DFT results

| Crystal | System | Theory | Remark | Result |
|---|---|---|---|---|
| the reaction Co(CO)3(NO)* → Co(CO)3* + NO* on Al/Co-terminated CoAl(110) precovered with 4.4 H per nm² | 0.91 nm² cell | harmonic transition-state theory on RPBE//rev-vdW-DF2 | the program warned about an electronic state; may be too fast, as any rise to the separated fragments isn't counted | log10 k<sub>f</sub>(200 °C) in s⁻¹ 6.6; log10 k<sub>f</sub>(300 °C) in s⁻¹ 7.8; log10 k<sub>f</sub>(400 °C) in s⁻¹ 8.7; log10(reaction probability per collision from the gas) at 300 °C, site blocking by the layer ignored -1.6 |
| the reaction AlHI2* → AlI2* + H* on Al/Cu-terminated η2-CuAl(001) (axes b < c < a) | - | harmonic transition-state theory on rev-vdW-DF2 | this method missed its lab check on barriers | log10 k<sub>f</sub>(200 °C) in s⁻¹ 7.7; log10 k<sub>f</sub>(300 °C) in s⁻¹ 8.7; log10 k<sub>f</sub>(400 °C) in s⁻¹ 9.4; log10(k<sub>rev</sub>/s⁻¹) at 300 °C, per site at unit coverages 9.2; log₁₀ of the surface reaction probability per collision from the gas phase at 300 °C 0.0 |
| CH<sub>3</sub>CHCH<sub>2</sub>* → CH<sub>2</sub>CHCH<sub>2</sub>* + H* on Ir(211) precovered with 7.3 CO/nm² | surface cell area 1.09 nm² | harmonic transition-state theory on rev-vdW-DF2 | this method missed its lab check on clean surfaces' barriers; the layer rearranges into a higher form than its reference, and a lower one may exist; the layer has a lower arrangement that the search missed; the barrier may be too high, as the path starts above the reactants' lowest state | log10 k<sub>f</sub>(200 °C) in s⁻¹ 9.0; log10 k<sub>f</sub>(300 °C) in s⁻¹ 9.6; log10 k<sub>f</sub>(400 °C) in s⁻¹ 10.0 |
| reaction Ni(EtCp)2* → Ni(cyclo[C(CHCH3)CHCHCHCH])(EtCp)* + H* on Ni/Si-terminated NiSi(111) precovered with 3.9 I per nm² | surface cell area 1.54 nm² | harmonic transition-state theory on RPBE//rev-vdW-DF2 | the layer rearranges into a higher form than its reference, and a lower one may exist; may be too fast, as any rise to the separated fragments isn't counted; the reactant is unbound in this method, so this means little | log10 k<sub>f</sub>(200 °C) in s⁻¹ 5.2; log10 k<sub>f</sub>(300 °C) in s⁻¹ 6.6; log10 k<sub>f</sub>(400 °C) in s⁻¹ 7.6 |
| elementary step RuOF<sub>4</sub>* + Al* ⟶ RuOF<sub>3</sub>* + AlF* on Al-precovered Ru(0001) at 13.8 Al per nm² | surface cell area 1.02 nm² | harmonic transition-state theory on r2SCAN+rVV10//rev-vdW-DF2 | the same calculation in rev-vdW-DF2 missed its lab check on clean surfaces' barriers; an adsorbed state may be short-lived; it may split as it lands; the surface itself rearranges; the barrier may be too high, as the path starts above the reactants' lowest state; the barrier may be too low, as DFT didn't follow the whole path; may be too fast, as any rise to the separated fragments isn't counted | log10 k<sub>fwd</sub> (s⁻¹ per site, unit coverages) at 200 °C -8.6; log10 k<sub>fwd</sub> (s⁻¹ per site, unit coverages) at 300 °C -4.7; log10 k<sub>fwd</sub> (s⁻¹ per site, unit coverages) at 400 °C -2.0 |
| reaction MoH2Cp2* → MoH2(cyclo[CCHCHCHCH])(Cp)* + H* on Mo(110) precovered with 6.8 O per nm² | surface cell area 1.75 nm² | harmonic transition-state theory on r2SCAN+rVV10//rev-vdW-DF2 | the same calculation in rev-vdW-DF2 missed its lab check on clean surfaces' barriers; an adsorbate's ring lies on the surface, and has nearly left its metal; may be too fast, as any rise to the separated fragments isn't counted | log10 k<sub>f</sub>(200 °C) in s⁻¹ 0.8; log10 k<sub>f</sub>(300 °C) in s⁻¹ 3.0; log10 k<sub>f</sub>(400 °C) in s⁻¹ 4.5 |
| reaction Ti(C<sub>6</sub>H<sub>6</sub>)<sub>2</sub>* → Ti(C<sub>6</sub>H<sub>6</sub>)* + C<sub>6</sub>H<sub>6</sub>* on Si-terminated C54-TiSi<sub>2</sub>(111) precovered with 13.2 H per nm² | surface cell area 1.82 nm² | harmonic transition-state theory on r2SCAN+rVV10//rev-vdW-DF2 | the same calculation in rev-vdW-DF2 missed its lab check on clean surfaces' barriers; the surface itself rearranges; the layer rearranges into a lower form than its reference; the layer has a lower arrangement that the search missed; counts from the reactant's rearranged layer; the search may have missed a lower arrangement of the layer; may include a further rebuilding of the surface; DFT didn't follow the whole path; the saddle is mainly another motion than the bond's breaking; may be too fast, as any rise to the separated fragments isn't counted | log10 k<sub>f</sub>(200 °C) in s⁻¹ 3.8; log10 k<sub>f</sub>(300 °C) in s⁻¹ 5.2; log10 k<sub>f</sub>(400 °C) in s⁻¹ 6.1 |
| bond scission in SiH<sub>2</sub>I<sub>2</sub>* giving SiH<sub>2</sub>I* + I* on Si-terminated tetragonal WSi<sub>2</sub>(112) after adsorption of an additional 14.5 Si atoms nm⁻² | surface cell area 1.24 nm² | harmonic transition-state theory on rev-vdW-DF2 | this method missed its lab check on clean surfaces' barriers; the surface itself rearranges; the layer rearranges into a lower form than its reference; an adsorbed state may be short-lived; the barrier may be far too high, as the path may not begin at the reactant's lowest pose; the search may have missed a lower arrangement of the layer | log10 k<sub>f</sub>(200 °C) in s⁻¹ 8.6; log10 k<sub>f</sub>(300 °C) in s⁻¹ 9.3; log10 k<sub>f</sub>(400 °C) in s⁻¹ 9.7 |
| the reaction Rh(CH2CHCH2)3* + O* → Rh(CH2CHCH2)2(CH2CHCH)* + OH* on Rh(111) | - | harmonic transition-state theory on optB88-vdW//rev-vdW-DF2 | the same calculation in rev-vdW-DF2 missed its lab check on barriers; a lower path, on which other bonds change too, may exist; the barrier may be far too high, as the path may not begin at the reactant's lowest pose | log10 k<sub>fwd</sub> (s⁻¹ per site, unit coverages) at 200 °C 0.5; log10 k<sub>fwd</sub> (s⁻¹ per site, unit coverages) at 300 °C 2.8; log10 k<sub>fwd</sub> (s⁻¹ per site, unit coverages) at 400 °C 4.4 |
| reaction Sc(Me-amd)3* → Sc(CH3NC(CH3)NCH2)(Me-amd)2* + H* on Al/Sc-terminated Al3Sc(111) precovered with 2.5 CH3CH(CH2)CH3 per nm² | 2.03 nm² cell, Me-amd: N,N'-dimethylacetamidinate | harmonic transition-state theory on r2SCAN+rVV10//rev-vdW-DF2 | the same calculation in rev-vdW-DF2 missed its lab check on clean surfaces' barriers; may be too fast, as any rise to the separated fragments isn't counted | log10 k<sub>f</sub>(200 °C) in s⁻¹ 3.9; log10 k<sub>f</sub>(300 °C) in s⁻¹ 5.6; log10 k<sub>f</sub>(400 °C) in s⁻¹ 6.8; log10(reaction probability per collision from the gas) at 300 °C, site blocking by the layer ignored -1.6 |
| reaction ZrF<sub>4</sub>* → ZrF<sub>3</sub>* + F* on Si-terminated ZrSi<sub>2</sub>(021) (axes c < a < b) | - | harmonic transition-state theory on optB88-vdW//rev-vdW-DF2 | the same calculation in rev-vdW-DF2 missed its lab check on barriers; an earlier saddle may be higher; only an estimate, as no saddle converged | log10 k<sub>f</sub>(200 °C) in s⁻¹ 8.7; log10 k<sub>f</sub>(300 °C) in s⁻¹ 9.7; log10 k<sub>f</sub>(400 °C) in s⁻¹ 10.3; log10(k<sub>rev</sub>/s⁻¹) at 300 °C, per site at unit coverages 8.2; log₁₀ of the surface reaction probability per collision from the gas phase at 300 °C 0.0 |
| the reaction Zr(CH3NCH2)(N(CH3)2)3* → Zr(N(CH3)2)3* + CH3NCH2* on Al-terminated D023-ZrAl3(110) | - | harmonic transition-state theory on rev-vdW-DF2 | this method missed its lab check on barriers | log10 k<sub>f</sub>(200 °C) in s⁻¹ 3.2; log10 k<sub>f</sub>(300 °C) in s⁻¹ 4.8; log10 k<sub>f</sub>(400 °C) in s⁻¹ 5.9; log10(k<sub>rev</sub>/s⁻¹) at 300 °C, per site at unit coverages 5.2 |